Computed values

Formula & Space group & Functional & Remark & Formation energy [eV atom⁻¹] & experimental value \\
\hline
VO & P63mc & RPA@r2SCAN & - & -1.74 & VO (Fm-3m): formation enthalpy -100 kcal/mol (298 K) \\
intermetallic Nb5W2 & No. 139 & PET-OMat-S (machine-learned potential) & - & -0.01 & - \\
RbNa2Au3BiSb & No. 160 & PBEsol & - & -0.35 & - \\
Au2HgGeTe2S2 & No. 5 & PBEsol & - & -0.03 & - \\
ordered Al0.75Ga0.25SF & No. 156 & GAM & doubtful: it includes the strain energy of another functional's geometry & -1.63 & - \\
PbLa2Se3 (lead lanthanum selenide) & No. 164 & r2SCAN & - & -1.69 & - \\
K2In & P6/mmm & LAK & - & -0.06 & - \\
Sc3BiN (scandium bismuth nitride) & No. 221 & LDA & doubtful: it includes the strain energy of another functional's geometry & -1.26 & - \\
cadmium silicon diphosphide (CdSiP2) & No. 115 & PBEsol & - & -0.11 & CdSiP2 (I-42d): formation enthalpy -108.8 kJ/mol \\
intermetallic Co3Al4 & No. 139 & AM05 & doubtful: it includes the strain energy of another functional's geometry & -0.32 & - \\
Fe5B2Si & No. 140 & SevenNet-l3i5 (machine-learned potential) & - & -0.43 & - \\
Ta2Co3NiSi6 (tantalum cobalt nickel silicide) & No. 160 & PBEsol & - & -0.43 & - \\
RuSi2 (ruthenium silicide) & No. 123 & HSE06 & doubtful: it includes the strain energy of another functional's geometry & -0.55 & RuSi2 (phase not stated): formation enthalpy -16 kcal/mol (298 K) \\
intermetallic Zr4FeCu3 & No. 123 & PBEsol & - & -0.14 & - \\
Ba2ZrSTe2Se & No. 71 & MS-PBEl & - & -1.74 & - \\
ordered Hf0.5Ti1.5P & No. 107 & HSE06 & - & -1.18 & - \\